First-principles data

According to r2SCAN meta-GGA, an In atom (with a share of the trapped electrons; neighbours O at 2.12, 2.13, 2.14 and 2.24 Å; nearest metal Zn at 2.66 Å; 3.12 Å from the defect) at interstitial H (charge -1; as a hydroxyl; nearest metals In at 2.5 Å, In at 2.7 Å, In at 2.8 Å, In at 2.8 Å and In at 3.1 Å) in amorphous In-Zn oxide (In:Zn = 1:1) (remark: not checked against measurements; a learned potential made the glass; it may ionize in a larger cell; metals trap two of the electrons, and in HSE06 such forms are almost never as stable as charge +1; without the cell's charged background, about 0.2 eV higher per unit of positive charge; with the core hole its sign may differ) has an In 1s binding energy shift in the initial-state approximation, relative to the In mean in the pristine film of 0.01 eV and an In 1s BE shift (initial state only, same atom, defective minus pristine) of 0.01 eV.
At the LAK on r2SCAN geometries level, an O atom (bonded to 3 Zn; 2.06 Å from the defect) at interstitial H (charge -1; as a hydroxyl; nearest metals Zn at 2.4 Å, Zn at 2.4 Å, Zn at 2.7 Å, Zn at 2.9 Å and Ga at 3.3 Å) in a-GaZnO (Ga:Zn = 1:2) (remark: such values missed their lab check; a learned potential made the glass; metals trap two of the electrons, and in HSE06 such forms are almost never as stable as charge +1; includes a lasting rearrangement of the glass) shows a ¹⁷O QCC (C_Q) of 3.30 MHz.
According to RPBE//r2SCAN+rVV10, the reaction C3H7* → H* + C3H6(g) (β-hydride elimination; the group's β H atom goes to a surface Ge atom that is two bonds from its site) at the two atoms of one dimer (Ge-C3H7 and Ge-H) on otherwise clean Si(001)-2×1 with a top layer of Ge (A_cell = 2.36 nm²) (remark: not checked against measurements; a spin crossing wasn't calculated; a state with two lone dangling bonds may have a lower, spin-polarized form) has an energy barrier of 1.55 eV, a back-reaction barrier from the surface-bound products of 0.38 eV and an overall barrier E_b (biggest climb from any state to a downstream state, up to and including desorption) of 1.55 eV.
At the ωB97M-V/SMD//B3LYP-D4 level, the aqueous cleavage of the Si-C bond of SiF3-CH2Cl (a cluster model of a low-k film, as made or after a plasma) by water (3 further explicit waters, in pure water, associative path) (remark: this method missed its lab check) shows a relative electronic energy of the first intermediate (adduct, separated reactants = 0) of -33.5 kJ mol⁻¹, an electronic energy of TS2 (H transfer) relative to the separated reactants of -28.7 kJ mol⁻¹, a ΔE_elec of INT2 (adduct) vs. separated reactants of -39.9 kJ mol⁻¹, an electronic energy of TS3 (Si–C bond cleavage and H transfer) relative to separated reactants of 93.0 kJ mol⁻¹ and a ΔE_elec of the product complex vs. separated reactants of -131.6 kJ mol⁻¹.
At the HSE06 hybrid DFT level, the C-Mg pair (C(N)–Mg(Si)) in beta-Si₃N₄ (most favourable atomic arrangement for each defect charge) (remark: the pair may not be bound; the supercell may bias an open shell's anisotropy; not checked against measurements) shows a P_min (q = -2, E_F at VBM), lowest principal value of the elastic dipole tensor P_ij (P > 0 for expansion) of 15.4 eV, a middle of the three eigenvalues of the elastic dipole P, charge state q = -2, Fermi level pinned at the VBM, P > 0 for expansion of 21.9 eV and a largest principal value of the elastic dipole tensor in charge state -2 with the Fermi level at the VBM (positive for lattice expansion) of 28.0 eV.
At the r2SCAN+rVV10 level, the removal of one surface atom as Ag(g) on O-covered Ag(100) at a coverage of 6.0 O atoms/nm², starting from the clean surface (1.33 nm² slab cell) (remark: not checked against measurements; an upper bound) shows an energy cost of removal at the easiest site found, with any ligands abstracted from the surface of 3.42 eV.
According to HSE06 hybrid DFT, monoclinic (P21/c) Hf0.5Zr0.5O2 with Sr on 6.25% of the cation sites and Nb on 12.5% of the cation sites (stress-free, one quasi-random Hf13Zr13Nb4Sr2O64 cell) (remark: not checked against measurements) has a ⟨ε_∞⟩ of 4.49.
According to r2SCAN meta-GGA, the C-H pair (C(O)–Hᵢ) in alpha-Al₂O₃ (total magnetic moment 1 μB for q = 0 and 0 μB for q = -1) (remark: such barriers missed their lab check, and real ones can be far lower) has a classical electron-capture energy barrier from the crossing of the configuration-coordinate curves, initial charge 0 of 1.44 eV, an E_b (Marcus), electron capture, q = 0 of 1.21 eV, a classical hole trapping barrier from configuration-coordinate potential energy curves, defect charge -1 before capture of 0.72 eV and a ΔE_b for h⁺ capture (Marcus), initial charge state -1 of 0.34 eV.
According to RPBE on r2SCAN geometries, dissolved Li in NbSi2 in P6222 (rich limits set by the pure elements or spontaneous vacancies, ignoring other compounds) (remark: the same calculation in r2SCAN missed its lab check) has a Nb-rich equilibrium activation enthalpy of diffusion via V_Si, with its most stable site as the zero of energy of 2.19 eV and an activation energy for Si-vacancy-mediated diffusion at equilibrium under Si-rich conditions, referenced to the most stable site of 3.27 eV.
According to r2SCAN+rVV10, a near-interface As dangling bond backed by Al, Ga and In (one each) in an Al2O3 on As-terminated In0.5Ga0.5As(001) stack (1.1 Å into the In0.5Ga0.5As from interface 1, the upper As-terminated (001) face of In0.5Ga0.5As against Al2O3, total charge 0, reaction: among the atoms of As-H + HF, a step that breaks As-H, Al-O and F-H and forms As-As, O-Al, O-Al, Al-O, Al-O and H-H) (remark: one path at one site in one model; an end point may not be fully relaxed; may include a change elsewhere in the stack; not checked against measurements) has an initial-state energy E_IS referenced to the isolated neutral passivated dangling bond and HF(g) of 0.02 eV and a relative energy of the final state (zero = neutral passivated site alone + HF gas) of -1.48 eV.
At the rev-vdW-DF2 level, the reaction Pt(CH3)3(Cp)* → Pt(CH3)2(Cp)* + CH3* on Si-terminated PtSi(011) (axes b < a < c) precovered with 2.5 H per nm² (1.58 nm² cell) (remark: this method missed its lab check on clean surfaces' barriers; only an estimate, as no saddle converged; it binds differently on the clean surface) shows an E_TS(covered) − E_TS(clean), both relative to the gas phase of 0.16 eV.
At the ωB97M-V//ωB97X-D3(BJ) level, the gas-phase dissociative ionization e⁻ + Sc(OH)(OiPr)2 → Sc(OH)(OiPr) + OiPr⁺ (rearranged) + 2 e⁻ (remark: not checked against measurements) shows a thermodynamic energy threshold E_thr at 0 K of 10.51 eV.
At the r2SCAN+rVV10 level, the band of the antisymmetric Hf-O stretch of O bonded to two Hf (one mode per cell) at the reacting site before the step O-HfCl3* + H2O → O-HfCl2(OH)* + HCl (earlier: HfCl4 binds at O-H and loses Cl as HCl) on a-HfO₂ surface at a coverage of 6.7 OH/nm² (1.2 nm² per periodic cell) (remark: one small patch, and a learned potential made the glass) shows a ⟨d⟩ of the stretching bonds of 1.904 angstrom, a Cartesian IFC between the bonded atoms in the bond direction of 24.0 eV/Å² and a share of the assigned vibration in the band of 79 %.
At the rev-vdW-DF2 level, monolayer HfSSe on monolayer SnS₂, Se-Hf-S from the bottom, in the stacking halfway between AbC AcB and AbC BaC (stacking listed bottom to top, anions in uppercase, layers strained to a common in-plane lattice constant) (remark: not checked against measurements; sensitive to the choice of valence shells) shows a relative stacking energy (AbC AcB set to zero) of 10.95 meV per unit cell and a vertical distance between the nearest atomic planes of adjacent layers of 3.142 angstrom.
At the r2SCAN meta-GGA level, IrO₂ in P4₂/mnm (rutile-type, pulled along [110] with all other stress components at zero) (remark: not checked against measurements; approximate; only a few wavevectors were tested) shows a soft-phonon-limited theoretical strength (true stress) of 38.0 GPa and a relative elongation ΔL/L_0 at the first loss of stability of 14.1 %.
At the r2SCAN+rVV10 level, one Zr adatom on free-standing monolayer h-BN with a tetravacancy (one N and its three neighbours removed) whose 6 rim atoms each hold one H (as adsorbed) (remark: this method missed its lab check) shows an atom-to-midplane distance of the sheet of 2.13 angstrom.
At the PBE0-D3(BJ)//ωB97X-D3(BJ) level, the homogeneous gas reaction in which TiBr₄ and GeH₄ swap ligands to yield TiHBr₃ and GeH₃Br (remark: not checked against measurements) shows a 298 K reaction enthalpy of 103.6 kJ mol⁻¹.
At the HSE06 on r2SCAN geometries level, C-substituted BP (F-43m, P-site dopant fraction 6.25%, dopant concentration 2.7×10²¹ cm⁻³) (neutral dopants in a periodic supercell, undoped r2SCAN lattice parameters, without SOC) (remark: not checked against measurements) shows a VBM shift upon doping, with host-core alignment of 0.285 eV, a spectral weight P_Km(k) of the valence band edge state of 98 %, a proportion of the VBM wavefunction residing on C of 4.1 %, an E_C(doped) − E_C(undoped) with the host cores aligned of 0.210 eV, a spectral weight retained by the conduction band edge of 99 % and a C-projected weight of the conduction-band edge of 0.7 %.
According to TASK, an O vacancy with added H and F near the interface of amorphous Al2O3 on amorphous SiO2 (1.2 Å into the amorphous Al2O3 from interface 1) (remark: one site in one model; shallow levels aren't counted; includes a wider rearrangement of the stack) has a q(E_F = E_VBM), a-Al₂O₃ of 2 e and a thermodynamically stable charge state for E_F at the a-Al₂O₃ CBM of 0.00 e.
According to HSE06 hybrid DFT, an interstitial Ta atom in GaAs (most favourable atomic arrangement for each defect charge) (remark: a charge isn't stable at this strain) has a ΔE_f (q = 0) at a hydrostatic volume change ΔV/V_0 = +1.5% of -80 meV, a change in defect formation energy at +2% biaxial strain in the (001) plane, most favorable orientation, charge state 0 of -134 meV and a strain-induced shift in formation energy for the lowest-energy defect orientation, uniaxial stress along [110], +1% strain, q = 0 of -54 meV.
At the r2SCAN+rVV10 on r2SCAN geometries level, an interstitial Ti impurity in carbon-doped silicon oxide (SiCOH) with 2 CH3 per 3 Si (q = +1 e, averaged over the simulation cells) (remark: not checked against measurements; the glass is a bond-switching model; an electronic state is unsure; a lower path may be missing) shows an E_m for migration 10 Å away from the lowest-energy site of 2.47 eV.
According to r2SCAN on HSE06 geometries, Ga-site Mo in GaN (charge +2, spin 1/2, about Cs symmetry, nucleus: Mo with 4 N at 1.90 to 1.93 Å, part of the defect and with the most spin) (remark: transition-metal guests' couplings missed their lab check; the orbital term is left out, and may be large) has an A_iso(⁹⁵Mo) of 62.9 MHz and a molybdenum-95 axial hyperfine coupling b (A∥ = a + 2b) of 26.6 MHz.
According to LC-ωPBE-D3(BJ)/SMD//B3LYP-D4, the aqueous cleavage of the Ge-H bond of Ge(GeH3)3-H (a cluster model of germanium) by NH2O⁻ (3 further explicit waters, etchant at 1 mol/L, an alternative to the lowest path found, associative path) (remark: this method missed its lab check; the vibrations don't confirm a saddle; ωB97M-V's barriers for Ge and SiGe are far above those from measured etch rates) has an activation free energy at 25 °C (largest rise from the reactants or any earlier minimum) of 129.5 kJ mol⁻¹.
At the r2SCAN on HSE06 geometries level, S on O's site next to interstitial F in alpha-quartz SiO2 in P3221 (charge 0, spin 1/2, about C1 symmetry, nucleus: O with 2 Si at 1.61 to 1.62 Å, 2.89 Å from the atom with the most spin) shows a nuclear quadrupole coupling constant of ¹⁷O of -4.71 MHz and a site spin magnetisation (Voronoi-cell integration) of 0.038 electrons.
At the r2SCAN+rVV10 level, monoclinic (P21/c) Hf0.5Zr0.5O2 with Gd on 12.5% of the cation sites and compensating vacancies on 3.12% of the O sites (clamped to the polar phase's (001) plane at 0% biaxial strain, in its own lowest orientation, one quasi-random Hf14Zr14Gd4O62 cell) (remark: not checked against measurements) shows an energy relative to the polar orthorhombic Pca2_1 film of -5.5 meV per formula unit.
According to HSE06 hybrid DFT, Ga-site Cd in monoclinic Ga₂O₃ (charge +1, spin 1, on the Ga site with 6 O at a mean 2.00 Å, about Cs symmetry, nucleus: O with 2 Ga at 1.88 to 2.01 Å and 1 Cd at 2.17 Å, with the most spin, mean of 2 alike) has a principal component of A(¹⁷O) with the smallest absolute value of 23.6 MHz, a ¹⁷O principal hyperfine coupling constant (middle by magnitude) of 24.3 MHz, a largest-magnitude principal value of the ¹⁷O hyperfine tensor of -96.4 MHz and a core contribution to the ¹⁷O Fermi contact term of 34.4 MHz.
According to DD-RSH-CAM, Pb-site Er in rock-salt PbSe has a nearest-neighbour distance d_NN of Er (neighbour: Se), charge +1 of 2.88 angstrom and an off-center distance of the Er dopant, charge state +1 of 0.00 angstrom.
At the transition-state theory with Eckart tunneling on ωB97M-V//ωB97X-D3(BJ) level, the gas-phase ligand exchange Ru(MeCp)2 + AlCl3 → Ru(MeCp)Cl + Al(MeCp)Cl2 (remark: not checked against measurements; in ωB97M-V at 300 °C it's limited by the products' separation, so only an upper bound) shows a log₁₀ of the second-order rate constant (cm³ molecule⁻¹ s⁻¹) in the infinite-pressure limit at 100 °C of -41.0, a log₁₀ of the second-order rate constant (cm³ molecule⁻¹ s⁻¹) in the infinite-pressure limit at 200 °C of -33.9, a log₁₀ of the second-order rate constant (cm³ molecule⁻¹ s⁻¹) in the infinite-pressure limit at 300 °C of -29.3 and a log₁₀ of the second-order rate constant (cm³ molecule⁻¹ s⁻¹) in the infinite-pressure limit at 400 °C of -26.0.
According to DFT (PBEsol), Al at the fcc Ir Σ7 (321)[1̄11] symmetric tilt GB (one solute per 0.83 nm² of boundary area) (remark: only its sign in r2SCAN was checked against measurements) has a Rice-Wang change in cleavage work per impurity atom (negative when embrittling), impurity at its minimum-energy site on either cleaved surface of -1.01 eV.
According to r2SCAN+rVV10, the etch step (*Si)3SiCl + HCl(g) → (*Si)2SiCl2 + *SiH (HCl breaking the Si-Si back bond) on Si(111) with one H on each top Si atom (1.15 nm² slab cell) (remark: other bonds change too; the highest saddle is another bond's) has a ZPE correction to E_a (from the adsorbed state) of -0.06 eV and a ΔZPE of the transition state relative to the separated reactants of -0.02 eV.
According to r2SCAN meta-GGA, an In atom (bonded to 5 O; 3.53 Å from the defect) at interstitial H (charge -1; as H on metal; nearest metals In at 1.8 Å, Zn at 2.5 Å, Ga at 2.9 Å, In at 3.1 Å and Ga at 3.1 Å) in amorphous InGaZnO₄ generated with a cooling rate of 3 K/ps (remark: not checked against measurements; a learned potential made the glass; usually not the lowest form at this charge; includes a lasting rearrangement of the glass; without the cell's charged background, about 0.2 eV higher per unit of positive charge; with the core hole its sign may differ) has an In 1s binding energy shift in the initial-state approximation, relative to the In mean in the pristine film of -0.04 eV and an In 1s BE shift (initial state only, same atom, defective minus pristine) of -0.04 eV.
According to harmonic transition-state theory on rev-vdW-DF2, the reaction Mo(NH3)Cp2* → MoCp2* + NH3* on Mo/N-terminated β-Mo2N(001) (remark: this method missed its lab check on barriers; an adsorbate's ring lies on the surface, and has nearly left its metal; the barrier may be far too high, as the path may not begin at the reactant's lowest pose) has a lg(k_fwd/s⁻¹) at 200 °C of 5.7, a lg(k_fwd/s⁻¹) at 300 °C of 6.9 and a lg(k_fwd/s⁻¹) at 400 °C of 7.8.